Computed values

## Sr$_{2}$Ir$_{3}$PtSb$_{4}$ [No. 115]
DFT-r2SCAN results
average volume per atom: 22 Å³/atom

## TiPtAl [P-62m]
DFT-r2SCAN results
average volume per atom: 16 Å³/atom

## Ca3LaPt2 [Pmc21]
DFT-r2SCAN results
average volume per atom: 27 Å³/atom

## Sr2FeSbO6 [Fm-3m]
r²SCAN+U results
average volume per atom: 13 Å³/atom

## Al$_{2}$SnO$_{4}$F$_{2}$ [No. 62]
DFT-r2SCAN results
average volume per atom: 11 Å³/atom

## CsVF3 [Pm-3m]
r²SCAN+U results
average volume per atom: 16 Å³/atom

## CeEuO$_{2}$Br$_{2}$ [No. 99]
r²SCAN+rVV10 results
average volume per atom: 20 Å³/atom

## TiTa14Nb [Cmmm]
DFT-r2SCAN results
average volume per atom: 18 Å³/atom

## MnBrF [No. 11]
r²SCAN+U+rVV10 results
average volume per atom: 21 Å³/atom

## Sr4CuRh2O9 [C2]
DFT-r2SCAN results
average volume per atom: 14 Å³/atom

## ZrTi$_{2}$Co$_{2}$ [No. 36]
DFT-r2SCAN results
average volume per atom: 16 Å³/atom

## RbPb2IO6 [P21/c]
DFT-r2SCAN results
average volume per atom: 17 Å³/atom

## Ti$_{2}$Pt$_{9}$Zn [No. 123]
DFT-r2SCAN results
average volume per atom: 15 Å³/atom

## Pd$_{8}$Ge$_{2}$As [No. 12]
DFT-r2SCAN results
average volume per atom: 15 Å³/atom

## La5CuPb3 [P63/mcm]
DFT-r2SCAN results
average volume per atom: 32 Å³/atom

## Ti$_{4}$Cu$_{3}$Ga$_{2}$ [No. 12]
DFT-r2SCAN results
average volume per atom: 15 Å³/atom

## Ti$_{3}$TaRu$_{4}$ [No. 139]
DFT-r2SCAN results
average volume per atom: 15 Å³/atom

## BaMg2Ag4Al [R-3m]
DFT-r2SCAN results
average volume per atom: 23 Å³/atom

## AlZrSbO$_{6}$ [No. 102]
DFT-r2SCAN results
average volume per atom: 11 Å³/atom

## Y3Ga5 [Cmcm]
DFT-r2SCAN results
average volume per atom: 21 Å³/atom

## C$_{13}$H$_{7}$ClF$_{3}$NO$_{2}$S [No. 2]
r²SCAN+rVV10 results
average volume per atom: 11 Å³/atom

## Sb$_{3}$PoBr$_{7}$ [No. 8]
r²SCAN+rVV10 results
average volume per atom: 34 Å³/atom

## Mn$_{2}$O$_{3}$(OH) [No. 26]
r²SCAN+U results
average volume per atom: 9 Å³/atom

## LiScCoSb [No. 216]
DFT-r2SCAN results
average volume per atom: 15 Å³/atom